Computed values

Task: estimate the r²SCAN result for CuAgZn (P4/nmm).
Answer: field gradient Vzz (Cu) 0.90 ×10²¹ V/m², field gradient's asymmetry (Cu) 0.00, quadrupole coupling size (Cu) 4.76 MHz, highest NQR line (Cu) 2.38 MHz, field gradient Vzz (Zn) -0.22 ×10²¹ V/m² and field gradient's asymmetry (Zn) 0.00

Task: estimate the r²SCAN result for CoRh2Ir8 (C2/m).
Answer: field gradient Vzz (Co) -0.97 ×10²¹ V/m², field gradient's asymmetry (Co) 0.14, quadrupole coupling size (Co) 9.82 MHz, highest NQR line (Co) 2.10 MHz, field gradient Vzz (Rh) -0.44 ×10²¹ V/m² and field gradient's asymmetry (Rh) 0.66

Q: What does r2SCAN+rVV10 give for RbMgNpTe3 (Cmcm)?
A: The field gradient Vzz (Rb) is 0.29 ×10²¹ V/m², the field gradient's asymmetry (Rb) is 0.14, the quadrupole coupling size (Rb) is 0.934 MHz, the highest NQR line (Rb) is 0.469 MHz, the field gradient Vzz (Mg) is -0.95 ×10²¹ V/m² and the field gradient's asymmetry (Mg) is 0.16.

Q: What does r²SCAN give for NbVRu (P4/nmm)?
A: The field gradient Vzz (Nb) is -2.94 ×10²¹ V/m², the field gradient's asymmetry (Nb) is 0.00, the quadrupole coupling size (Nb) is 22.7 MHz, the highest NQR line (Nb) is 3.79 MHz, the field gradient Vzz (V) is 0.89 ×10²¹ V/m² and the field gradient's asymmetry (V) is 0.00.